First-principles data

* wurtzite GaN (P6$_{3}$mc), N$_{\mathrm{Ga}}$, charge +1, spin 1/2, about C3v symmetry, nucleus: Ga with 4 N at 1.95 to 1.97 Å, 5.57 Å from the atom with the most spin: r²SCAN on HSE06 geometries (remark: the isotropic part lacks core polarization; in a test radical the isotropic part was over 25% off the all-electron value) isotropic ⁶⁹Ga hyperfine coupling a -4.13 MHz, axial ⁶⁹Ga hyperfine coupling b (A∥ = a + 2b) 0.21 MHz
* zinc-blende GaP (F-43m), O$_{\mathrm{P}}$, charge 0, spin 1/2, about C3v symmetry, nucleus: Ga with 4 P at 2.36 Å, 3.87 Å from the atom with the most spin, mean of 3 alike: HSE06 (remark: the isotropic part lacks core polarization) isotropic ⁶⁹Ga hyperfine coupling a 114 MHz, axial ⁶⁹Ga hyperfine coupling b (A∥ = a + 2b) 5.22 MHz
* InGaZnO4 (P2/m), F on O's site next to Li on Zn's site, Ga and Zn ordered in rows, charge +2, spin 1, on the O site with 3 In and 1 Zn at a mean 2.12 Å, about C1 symmetry, nucleus: Ga with 5 O at 1.85 to 2.09 Å, 1.97 Å from the atom with the most spin, mean of 2 alike: r²SCAN on HSE06 geometries (remark: the isotropic part lacks core polarization; in a test radical the isotropic part was over 25% off the all-electron value) isotropic ⁶⁹Ga hyperfine coupling a -31.2 MHz, axial ⁶⁹Ga hyperfine coupling b (A∥ = a + 2b) 0.44 MHz
* monoclinic Ga$_{2}$O$_{3}$, Cu$_{\mathrm{Ga}}$, charge -1, spin 1/2, on the Ga site with 6 O at a mean 2.00 Å, about C1 symmetry, nucleus: Ga with 4 O at 1.82 to 1.88 Å, 3.32 Å from the atom with the most spin, mean of 2 alike: HSE06 (remark: the isotropic part lacks core polarization) isotropic ⁶⁹Ga hyperfine coupling a 12.4 MHz, axial ⁶⁹Ga hyperfine coupling b (A∥ = a + 2b) 1.54 MHz
* zinc-blende GaAs, (V$_{\mathrm{As}}$–N$_{\mathrm{As}}$) defect complex, charge 0, spin 1/2, about C1 symmetry, nucleus: Ga with 4 As at 2.45 to 2.46 Å, 4.09 Å from the atom with the most spin: DD-PBE0 on HSE06 geometries (remark: this charge is never the stable one; the isotropic part lacks core polarization) isotropic ⁶⁹Ga hyperfine coupling a 88.1 MHz, axial ⁶⁹Ga hyperfine coupling b (A∥ = a + 2b) 4.77 MHz
* diamond cubic Si, (Zn$_{\mathrm{Si}}$–Ga$_{\mathrm{Si}}$) defect complex, charge 0, spin 1/2, about Cs symmetry, nucleus: Ga with 3 Si at 2.36 to 2.38 Å, part of the defect, 4.12 Å from the atom with the most spin: PBEsol on HSE06 geometries (remark: probably depends on the cell's size; the isotropic part lacks core polarization) isotropic ⁶⁹Ga hyperfine coupling a -7.84 MHz, axial ⁶⁹Ga hyperfine coupling b (A∥ = a + 2b) 6.47 MHz